Within HSE06, the (0001) surface of W3Se2S4 in P3m1 (ending in Se over W, Se and S, from the bulk band edges) is found to have an E_vac − E_CBM of 3.98 eV.

Within r2SCAN, the (101) facet of Ruddlesden-Popper Zn2K3F7 (terminated by half a layer of F, with ZnF, F and K beneath, from the bulk band edges) is found to have an E_vac − E_CBM of 1.66 eV.

Within r²SCAN+rVV10, the (001) facet of monoclinic ordered GeSe0.25S0.75 in Pm (S-terminated, with Ge, Ge, S and Se beneath, from the bulk band edges) is found to have an E_vac − E_CBM of 4.16 eV.

The (11-1) facet of monoclinic ZnCu2SiSe3S in Cm (Se-terminated, with Si beneath, from the bulk band edges) was studied in HSE06, where its E_vac − E_CBM equals 4.25 eV.

Experiment gives CdS (wurtzite, P63mc) an electron affinity of 4.73 eV. Within HSE06, the (10-10) surface of CdS in P63mc (ending in half a plane of CdS over CdS, from the bulk band edges) is found to have an E_vac − E_CBM of 4.57 eV.

Within r2SCAN, the (100) facet of orthorhombic ordered Mg0.5Zn0.5O in Pna21 (MgZnO2-terminated, with MgZnO2 beneath, from the bulk band edges) is found to have an E_vac − E_CBM of 3.37 eV.

The (0001) surface of Ca3Ir(CN)3 in P63/m (ending in Ca3Ir(CN)3 over Ca3Ir(CN)3, from the bulk band edges) was studied in HSE06, where its E_vac − E_CBM equals 2.05 eV.

Within HSE06, the (110) surface of BiRhS in P213 (ending in S over Rh, from the bulk band edges) is found to have an E_vac − E_CBM of 4.20 eV.